First-principles data

* Hf0.5Zr0.5O2 in the monoclinic P21/c structure, Si content 3.12% of cation sites, uncompensated oxygen-vacancy content 3.12% of oxygen sites, unstressed, disorder represented by a single Zr16Hf15SiO62 quasirandom cell: r²SCAN+rVV10 monoclinic β angle 99.7 deg, volume per cation 34.54 Å^3
* adsorbed CH3CNCH3 on the Ru/Si-terminated (110) surface of CsCl-type RuSi: RPBE//rev-vdW-DF2 (remark: the same calculation in rev-vdW-DF2 missed its lab check) E_form (ref. CH4(g), NH3(g), H2(g)) 3.85 eV
* pristine (100) surface of TiN, inhibitor layer of acetic acid (bound by AcOH → C2H3O2* + ½ H2), lateral cell area 1.78 nm², 0.6 molecules per square nanometre: r²SCAN+rVV10 surface coverage θ from the molecules' van der Waals radii 0.09, maximum opening diameter 13.8 Å, mean top-atom height of the adsorbed molecules above the surface 4.5 Å
* Al2O3 in the amorphous state, one Ar atom, solute at rest in its lowest-energy site in one amorphous cell, centred 2.51 Å from the nearest atom of the solute-free host, minimum solute–host separation r(Ar–O) = 2.69 Å: r²SCAN+rVV10 (remark: a learned potential made the glass) highest harmonic vibrational wavenumber of the guest in the rigid glass 200 cm^-1, ω_harm of the guest (2nd highest mode, fixed host) 160 cm^-1, 3rd highest harmonic eigenfrequency of the guest with the glass immobilised 150 cm^-1
* rhombohedral YOF (R-3m), P on F's site: DFT-r2SCAN number of unpaired electrons (q = +6) 0.0, number of unpaired electrons (q = +4) 0.0, number of unpaired electrons (q = +2) 0.0, number of unpaired electrons (q = 0) 0.0, number of unpaired electrons (q = -1) 1, number of unpaired electrons (q = -2) 0.0
* non-crystalline HfO2 with 6.7 surface OH groups per square nanometer, reaction O-H* + TiCl4 → O-TiCl3* + HCl, 1.19 nm² supercell, gas pressure 10 Pa: transition-state theory on rev-vdW-DF2//r²SCAN+rVV10 (remark: this method missed its lab check on sticking probabilities; includes a surface proton's move; one patch of a glass that a learned potential made; the adsorbed molecule has a nearly broken bond) activation energy of the reaction from the adsorbed state, from the local Arrhenius slope at 250 °C 0.62 eV, log10 of the rate constant from the adsorbed state in s⁻¹ at 250 °C 6.9
* Li2AuIn (#216), Fuchs–Sondheimer p = 0, no grain-boundary scattering, averaged over orientations: PBEsol + a Boltzmann size-effect model (remark: not checked against measurements; its bulk resistivity comes from a calculation that missed its lab check) ρ(295 K) of a square wire, w = h = 5 nm 27.3 uOhm cm, ρ(295 K) of a square wire, w = h = 10 nm 17.9 uOhm cm, ρ(295 K) of a square wire, w = h = 20 nm 13.1 uOhm cm, ρ(295 K) of a square wire, w = h = 50 nm 10.3 uOhm cm
* adsorbed cyclo-C(CH2CH2)CHCHCHCHCH on the (10-15) surface of ruthenium: rev-vdW-DF2 shortest interfacial C–Ru bond, adsorbate C to surface Ru 2.10 Å, maximum C-C bond length within the adsorbate 1.53 Å
* amorphous gallium zinc oxide with an atomic Ga:Zn ratio of 1:1, O atom (bonded to 2 Ga and 2 Zn at 1.85 to 2.46 Å), no defects, quench #1: HSE06 on r²SCAN geometries (remark: such values missed their lab check; a learned potential made the glass) ¹⁷O NMR quadrupolar coupling parameter C_Q -3.11 MHz
* the reaction CCHCH2CCCH2CHC* + O* → CCHCH2CCCHCHC* + OH* on Rh(211): RPBE//rev-vdW-DF2 (remark: not checked against measurements) ΔE of reaction with adsorbates at infinite separation -0.66 eV
* wurtzite GaN (P63mc), Be on Ga's site, net spin 1 μB at charge 0 and 0 μB at charge -1: DFT-HSE06 (remark: this level is far from its measurements) mass-weighted displacement ΔQ between charge states 0 and -1 2.79 amu^½ Å, maximum ionic displacement between the 0 and -1 charge states 0.44 Å
* FE Hf0.5Zr0.5O2(111) (Pca2_1) between V-terminated VN(111) plates with no voltage across them, 6 cation planes thick, ordered alloy, rock-salt VN strained to fit the film, abrupt single-domain model, polarization counted from cubic fluorite, at the interface that the polarization points away from: r²SCAN+rVV10 (remark: not checked against measurements; the electrode is strained by up to 6.9%; an electrode reconstructed) areal density of contacts between zirconium in the film and vanadium in the electrode 19.9 per nm², minimum distance between Zr in the film and V in the electrode 2.81 Å, mean interfacial bond length between film Zr and electrode V 3.35 Å
* Si(110), with one H on each top Si atom, after adsorbing 9.6 H per nm², removal of one surface atom as SiH2(g), 1.25 nm² cell: HSE06//r²SCAN+rVV10 (remark: not checked against measurements; a rebuilt layer, which a real surface needn't reach; an upper bound) removal energy at the easiest site found, with any ligands taken from the surface 2.62 eV
* vacuum-separated Hf0.5Zr0.5O2 (100) slab containing 6 cation layers and constructed from the monoclinic structure (space group P21/c), Hf planes alternating with Zr planes, HCl coverage: 2 per 27 Å² cell on each face: LDA on r²SCAN+rVV10 geometries (remark: not checked against measurements) surface energy per unit area (mean of both faces, relative to the crystal and free HCl at 0 K) -0.44 J m-2, ΔE vs. bulk m-phase (P21/c) and free HCl at 0 K -126.2 meV per cation, total-energy change on adsorption per HCl added to the pristine slab (negative if stabilizing) -2.020 eV
* Be-doped rock-salt MgO (2 Be replacing Mg in 16 formula units), one quasi-random arrangement, film strained +2% biaxially in the (001) plane, P1 structure: r²SCAN+rVV10 (remark: not checked against measurements) relative contribution of O orbitals to the VB edge 0.98, CBM O fraction 0.50, CBM Mg fraction 0.40, CBM Be fraction 0.10
* argutite (germanium oxide), sodium interstitial: r²SCAN with HSE06 band edges (remark: a lower state may be missing) upper limit of the stable charge-state range 1 e, lowest thermodynamically stable charge state 0.00 e
* gas-phase reaction AlCl(OH)2 → AlCl(OH) + OH: r²SCAN-D4//PBE0-D3(BJ) (remark: not checked against measurements) bond dissociation enthalpy, ΔH_298 513.1 kJ mol⁻¹
* reaction AlH2(acac)* → AlH(acac)* + H* on Al-terminated RuAl(100), acac: acetylacetonate: r²SCAN+rVV10//rev-vdW-DF2 (remark: the same calculation in rev-vdW-DF2 missed its lab check) barrier height from the adsorbed reactant to the transition state 0.80 eV, TS energy vs. gas-phase reactant -2.26 eV
* amorphous indium gallium zinc oxide with an atomic ratio of In:Ga:Zn = 5:1:6, In atom (bonded to 6 O; 3.57 Å from the defect) at an O vacancy holding one H (charge -1; as H on metal; the missing O was bonded to 1 In and 3 Zn; nearest metals Zn at 1.6 Å, Zn at 1.8 Å, In at 2.0 Å, Zn at 2.2 Å and Zn at 3.1 Å): HSE06 on r²SCAN geometries (remark: such values missed their lab check, which had only other elements; a learned potential made the glass; it may ionize in a larger cell; metals trap two of the electrons, and in HSE06 such forms are almost never as stable as charge +1) C_Q(¹¹⁵In) 153 MHz
* reaction Ni(dmap)2(g) + 1/3 Si3H8(g) → NiSi(s) + 2 CH3N(CH3)CH2C(CH3)O(g) + 7/3 H2(g), dmap: 1-dimethylamino-2-propoxide: ωB97M(2) with measured sublimation enthalpies and rev-vdW-DF2's formation energy of the solid (remark: the same calculation in ωB97M-V missed its lab check) reaction enthalpy at 298 K 0.32 eV
* α-cristobalite SiO2(101) surface with a single-silanol density of 4.9 nm⁻², reaction O-Hf(NEt2)3* + H2S → O-Hf(NEt2)2(SH)* + HNEt2 (co-reactant's ligand exchange; following O-H* + Hf(NEt2)4 → O-Hf(NEt2)3* + HNEt2; the grafted Hf is bonded to one O and one OH of the surface), 1.63 nm² supercell: ωB97M-V//r²SCAN+rVV10 (remark: not checked against measurements) adsorption energy of the reactant before it reacts (negative values mean binding) -0.44 eV, E(separated products) − E(separated reactants) -0.11 eV, reaction energy at the most stable site found, from separated reactants to separated products -0.38 eV, reaction energy from separated reactants to adsorbed products, before desorption -0.72 eV, desorption energy of the gas-phase product 0.61 eV
* amorphous InGaZnO4 quenched at 270 K/ps, In atom (neighbours O at 2.07, 2.08, 2.09, 2.16 and 2.57 Å; nearest metal Zn at 3.03 Å; 3.21 Å from the defect) at interstitial H (charge +1; as a hydroxyl; nearest metals Ga at 2.3 Å, Ga at 2.5 Å, In at 3.2 Å, Ga at 3.4 Å and In at 3.5 Å): LAK ΔSCF on r²SCAN geometries (remark: not checked against measurements; a learned potential made the glass; includes a lasting rearrangement of the glass; without the cell's charged background, about 0.2 eV higher per unit of positive charge) ΔBE(In 3d) relative to the In mean in the defect-free film 0.75 eV
* amorphous Si3N4 with 4.3 NH2 and 4.3 NH per nm², reaction Mo(MeCp)(CO)2(NO) → Mo(MeCp)(CO)(NO)* + CO (Mo(MeCp)(CO)2(NO) = dicarbonyl(methylcyclopentadienyl)(nitrosyl)molybdenum) at a full inhibitor layer of acetylacetone (enol) (bound by Hacac + NH2* → C5H7O2* + NH3; 3.4 per nm²), less one molecule per cell,, 1.16 nm² cell: r²SCAN+rVV10 (remark: not checked against measurements; an unconfirmed saddle; its edge-sharing tetrahedra may be unusually reactive; one patch of a glass that a learned potential made; the slab has a lower form) ΔETS (vs. separated reactants) 1.65 eV, activation barrier from the adsorbed state 2.48 eV, ΔETS, inhibited minus uninhibited surface, each at its best site 1.25 eV
* gas-phase ligand exchange between SiHCl3 and Al(C2H5)3 to form SiHCl2CH2CH3 and Al(C2H5)2Cl: transition-state theory with Eckart tunneling on PBE0-D3(BJ)//ωB97X-D3(BJ) (remark: not checked against measurements) log10(k∞/cm³ molecule⁻¹ s⁻¹) at 100 °C -22.6, log10(k∞/cm³ molecule⁻¹ s⁻¹) at 200 °C -21.2, log10(k∞/cm³ molecule⁻¹ s⁻¹) at 300 °C -20.2, log10(k∞/cm³ molecule⁻¹ s⁻¹) at 400 °C -19.5
* gas-phase dissociative ionization e⁻ + AsCl2(NHMe) → AsCl(NHMe) + Cl⁺ + 2 e⁻: ωB97M-V//ωB97X-D3(BJ) (remark: not checked against measurements) minimum energy thermochemically required for the reaction at 0 K 16.32 eV
* amorphous indium gallium zinc oxide with an atomic ratio of In:Ga:Zn = 2:2:1, 28 Ga atoms, no defects, quench #7: DFT-r2SCAN (remark: not checked against measurements; a learned potential made the glass) standard deviation of the initial-state Ga 1s core-level shift across atoms 0.29 eV, lowest initial-state Ga 1s BE shift relative to the site average -0.50 eV, most positive initial-state Ga 1s chemical shift from the average binding energy of these gallium atoms 0.83 eV
* CuCl* on Al-terminated θ-CuAl2(001): detailed balance with unit sticking on r²SCAN+rVV10//rev-vdW-DF2 (remark: the same calculation in rev-vdW-DF2 missed its lab check on binding energies; some starts fell apart, so it may be short-lived) log10 k_des (s⁻¹) at 200 °C -22.2, log10 k_des (s⁻¹) at 300 °C -15.5, log10 k_des (s⁻¹) at 400 °C -10.9
* pair of neutral F atoms in vacuum, lowest state identified, spin-unrestricted SCF: scalar-relativistic r²SCAN ⟨S²⟩(R = 0.3 Å) 2.03, ⟨S²⟩(R = 0.35 Å) 6.00, ⟨S²⟩(R = 0.4 Å) 6.00, ⟨S²⟩(R = 0.45 Å) 6.00, ⟨S²⟩(R = 0.5 Å) 2.00, ⟨S²⟩(R = 0.6 Å) 0.00
* gaseous SbH2(OSiMe3): PBE0-D3(BJ) d_Sb-H (central atom-ligand bond) 1.724 Å, d_Sb-O (central atom-ligand bond) 1.952 Å, IAO partial charge of the central Sb atom 0.74 e, net Bader charge on the Sb center 1.34 e
* ZrO2:Ga (Pca2₁, 12.5% cation-site substitution, 3.12% of O sites vacant for charge balance), film orientation (001), 0% biaxial strain, Zr28Ga4O62 simulation cell, one quasi-random structure: r²SCAN+rVV10 (remark: the polar phase is strongly distorted) average Bader charge of Ga 2.00 e, average Bader charge of Zr 2.68 e, average Bader charge of O -1.34 e
* the reaction Rh(CH3CH(CH2)CH3)(PF3)2* → Rh(CH3C(CH2)CH3)(PF3)2* + H* on Al/Rh-terminated RhAl(110): r²SCAN+rVV10//rev-vdW-DF2 (remark: the same calculation in rev-vdW-DF2 missed its lab check; further bonds break past the saddle) barrier height from the adsorbed reactant to the transition state 0.57 eV
* a shorted capacitor of tetragonal (P4mm) BaTiO3 (001) between Ir-ended IrAl(001) electrodes, 17 cation planes thick, ending in TiO2, CsCl-type IrAl strained to fit the film, abrupt single-domain model: r²SCAN+rVV10 (remark: not checked against measurements) min. principal electrode strain for lattice matching to the film (tensile > 0) -6.2 %, maximum principal strain of the electrode matched to the film (tensile positive) -6.2 %